DFT results

r2SCAN+rVV10 gives the reaction Ge-O + HF → Ge-F + H-O of one molecule with one Ge-O bond in GeO2 glass (at one 1.76 Å bond picked for a low transition state, with the attacked Ge bonded to 4 O, and the leaving O to 2 Ge at an angle of 110° to the bond, at the transition state) (remark: a learned potential made the glass; the attacked bond doesn't fully break) a partial charge of the attacked germanium from Bader analysis of 2.53 e, a leaving O Bader charge of -1.27 e, a Bader charge q of the F from the incoming molecule of -0.73 e and a net Bader charge on the transferring H of 0.70 e.
r2SCAN+rVV10 predicts that the reaction Ge-S + HF → Ge-F + H-S of one molecule with one Ge-S bond in GeS2 glass (at one 2.35 Å bond picked for a low transition state, with the attacked Ge bonded to 2 S, and the leaving S to 2 Ge at an angle of 83° to the bond, with the molecule beside it, before it reacts) (remark: a learned potential made the glass) has a partial charge of the attacked germanium from Bader analysis of 0.89 e, a leaving S Bader charge of -0.76 e, a Bader charge q of the F from the incoming molecule of -0.80 e and a net Bader charge on the transferring H of 0.70 e.